DFT results

compound, symmetry, case, theory, remark, result
SrLaPt2P2, "P63/mmc, hexagonal", "neutral oxygen at an interstitial site, 36-site supercell, all Δμ = 0 relative to the elemental phases", MS0, doubtful: it includes the strain energy of another functional's geometry, energy of formation -2.9 eV
La2PdAgGe2, "P-6m2, hexagonal", "neutral lanthanum-site vacancy, 24-site supercell, all Δμ = 0 relative to the elemental phases", optB88-vdW, doubtful: it includes the strain energy of another functional's geometry, energy of formation 4.2 eV
Sr5LuO12, "Cm, monoclinic", close dopant pair, HSE06 hybrid DFT, -, calculated largest spacing between adjacent energy levels near the Fermi level 4.218 eV; calculated highest occupied to lowest unoccupied eigenvalue gap 4.218 eV
CoOsF6, "R-3, rhombohedral", "gold-on-cobalt substitution, sublattice concentration 1/4", r2SCAN meta-GGA, doubtful: two programs disagree under PBEsol, substitutional energy 3.2 eV
ZrPt2Si2, P4/nmm, -, r2SCAN-L, -, density of states within about 0.4 eV of the Fermi energy 0.411 states/eV per atom
Zr3Pd3NiAs4, "Pm, monoclinic", -, TM, -, density of states within about 0.4 eV of the Fermi energy 0.316 states/eV per atom
Ta3Mo5, I4/mmm, "(100) surface, 6.7 Å film", EAM (force field), -, E_surf 2.2 J m-2
Zr6IrSb2, "P31m, trigonal", "neutral zirconium self-interstitial, simulation box of 27 atoms", SCAN+rVV10, -, density of states within about 0.4 eV of the Fermi energy 0.705 states/eV per atom
YInI6, -, 2D sheet, WC, -, E_vac − E_CBM 4.5 eV
NbWSi2C4, "P3m1, trigonal", -, r2SCAN+D3(BJ)-ATM, -, density of states within about 0.4 eV of the Fermi energy 0.336 states/eV per atom
KAlSeS, "C2, monoclinic", -, GGA-PBEsol, -, volume per atom 28 Å³/atom
HfPt4S4Se6, "Cm, monoclinic", "2D sheet, layer count 1", r2SCAN+D3(BJ), -, ionization energy 5.5 eV
B3As2Sb, "I-4m2, tetragonal", "selenium-on-arsenic substitution, sublattice concentration 1/10", r2SCAN meta-GGA, doubtful, substitutional energy 1.9 eV
Zr6NbRh5, "Immm, orthorhombic", "(001) surface, 20.6 Å thick film", HISS, -, WF 4.0 eV
Na2MnSnSe4, P-4, -, HSE06 hybrid DFT, -, calculated largest spacing between adjacent energy levels near the Fermi level 2.345 eV; calculated highest occupied to lowest unoccupied eigenvalue gap 2.345 eV; max. atomic spin moment m_s 4.498 μ_B
Hf4MoC5, "R-3m, rhombohedral", "neutral hafnium-site vacancy (site 2 of 2), simulation box of 30 atoms", r2SCAN meta-GGA, -, mean radial displacement of the defect's first coordination shell (positive outward) 0.118 Å; largest displacement magnitude among host-lattice atoms 0.122 Å
ordered GaP0.375As0.25Sb0.375, "P3m1, trigonal", "neutral phosphorus self-interstitial, simulation box of 48 atoms", r2SCAN meta-GGA, -, largest displacement magnitude among host-lattice atoms 1.226 Å
Au4Ag3In2, -, "(001) thin film, thickness: approx. 8 Å, indexing: ordered cell, substitution: Cu for outermost Ag", HSE06 hybrid DFT, -, calculated band gap E_g 0.0 eV
ordered PbSnSe1.5Te0.5, "Amm2, orthorhombic", -, TASK, -, direction-averaged hole mass m_h (harmonic mean) 0.131 m_0
Fr4IrO4, "C2/m, monoclinic", -, GGA-PBEsol, not the ground state, unit-cell parameter a 10.69 Å; lattice constant b 6.714 Å; lattice constant c 6.859 Å
Fe5Ga3, "Cmmm, orthorhombic", "neutral iron antisite on the gallium site (next to 10 Fe and 2 Ga), simulation box of 32 atoms", r2SCAN meta-GGA, -, density of states within about 0.4 eV of the Fermi energy 0.515 states/eV per atom; spin polarization P close to the Fermi level -36.61 %; total spin moment per cell 54.82 μ_B; max. atomic spin moment m_s 2.884 μ_B
V2WSi6, C222, -, MACE-MPA-0 (machine-learned potential), -, volume per atom 13 Å³/atom
CsAcSSe, R3m, "neutral Cu interstitial, 28-atom cell, from the pure elements", r2SCAN meta-GGA, -, energy of formation 2.1 eV
Sc4PAsSb2, P2/m, "Te substituting for As, 1 in 4", GGA-PBEsol, -, density of states within about 0.4 eV of the Fermi energy 0.268 states/eV per atom
ordered Sn0.5Ge0.5S0.75Se1.25, "P3m1, trigonal", "neutral tin antisite on the germanium site (next to 6 Se), 36-site supercell, all Δμ = 0 relative to the elemental phases", r2SCAN+D3(BJ), -, energy of formation -0.8 eV
Sn2S3, C2/m, -, DFT-LDA, -, density of states within about 0.4 eV of the Fermi energy 0.350 states/eV per atom
RbCaCl3, R3c, "neutral Rb-on-Ca antisite, 40-atom cell", r2SCAN meta-GGA, -, mean radial displacement of the defect's first coordination shell (positive outward) 0.313 Å; largest displacement magnitude among host-lattice atoms 0.607 Å
Cu2CdSnS4, "C2, monoclinic", -, GGA-PBEsol, -, volume per atom 21 Å³/atom
ordered Sn0.2Si0.8, "Cm, monoclinic", "boron-on-silicon substitution (site 2 of 5), sublattice concentration 1/24", vdW-DF3-opt2, doubtful: it includes the strain energy of another functional's geometry, substitutional energy 0.5 eV
In4Al2PAs5, "P3m1, trigonal", "neutral arsenic-site vacancy (site 2 of 5), simulation box of 36 atoms", HSE06 hybrid DFT, -, calculated largest spacing between adjacent energy levels near the Fermi level 0.216 eV; calculated highest occupied to lowest unoccupied eigenvalue gap 0.000 eV; max. atomic spin moment m_s 0.068 μ_B
SeS, "P212121, orthorhombic", "antimony-on-selenium substitution (site 2 of 2), sublattice concentration 1/16", vdW-DF2, -, total spin moment per cell 0.998 μ_B; max. atomic spin moment m_s 0.256 μ_B
SrPt4Ga2, P42/mnm, -, GGA-PBEsol, -, volume per atom 17 Å³/atom